Formula	Space group	System	Functional	Remark	Result
SrRh2SiGe	P4/nmm	-	r²SCAN+SOC	doubtful: it includes the strain energy of another functional's geometry	ΔE_f -0.83 eV per atom
Si₄C	Imm2	-	r2SCAN meta-GGA	-	lattice parameter along the a axis 3.502 angstrom; unit-cell parameter b 17.64 angstrom; c-axis length 5.047 angstrom
MgCaGe	P4/nmm	(001) surface, film thickness 14.6 Å	HSE06 hybrid DFT	-	mean nearest-neighbour distance 2.912 angstrom; vertical distance between the film's topmost and bottommost nuclei 12.26 angstrom; smallest interatomic separation 2.787 angstrom
NaVF4	P21/c	(001) surface, 7.3 Å film	HSE06 hybrid DFT	-	electron affinity 3.08 eV
TcRb₂Br₂I₄	C2/m	-	HISS	-	density of states within about 0.2 eV of the Fermi energy 0.505 states/eV per atom
PdPt₂LaSi₂	P3̄m1	(112̄0) surface, film thickness 10.5 Å	SG4	-	workfunction 4.12 eV
HgRb₂O₂	I4/mmm	(110) surface, film thickness 5.8 Å	HSE12s+SOC	-	ionization energy 4.73 eV
W2Ir9Pt	P4/mmm	neutral Pt vacancy, 48-atom cell, from the pure elements	DFT (PBEsol)	-	defect formation energy 1.71 eV